Calculated properties

Ca3Si2O7 (space group P21/c), Cr on Si's site; r2SCAN, against HSE06's band edges; defect's donor level, below the conduction-band bottom 3.80 eV; defect's acceptor level, above the valence-band top 4.63 eV; defect's deepest level, from the nearer band edge 2.37 eV
anglesite (PbSO4); r2SCAN+rVV10; volume 13.0 Å³ per atom
tetragonal RaCa3Ti4O12 (space group I4mm); r2SCAN+rVV10; formation energy -3.42 eV per atom
orthorhombic Hf2Ir (space group Pnma), (001)-oriented surface; r2SCAN; surface energy 2.02 J/m²
monoclinic Nb3WSe8 (space group Cm); r2SCAN+rVV10; volume 21.9 Å³ per atom
monoclinic CsGaP (space group C2/m); r2SCAN; volume 29.6 Å³ per atom
monoclinic Cr2F5 (space group C2/c); r2SCAN+U; shear modulus 33 GPa; Young's modulus 81 GPa
monoclinic Sr4FeO6 (space group C2/c); r2SCAN; volume 14.6 Å³ per atom
monoclinic PdSi7O16 (space group C2); r2SCAN; formation energy -2.54 eV per atom
cubic Sc3PbN (space group Pm-3m); r2SCAN+rVV10; density 6.68 g/cm³; energy above competing phases 4 meV/atom; cohesive energy 5.34 eV/atom; states at Fermi level 0.61 per eV per atom
tetragonal EuZn2Sn2 (space group P4/nmm), (201)-oriented surface; r2SCAN+rVV10; surface energy 0.84 J/m²
triclinic Li8AgTa7O24 (space group P1); r2SCAN (remark: the magnetic order is undecided); net magnetic moment 0.05 μB per atom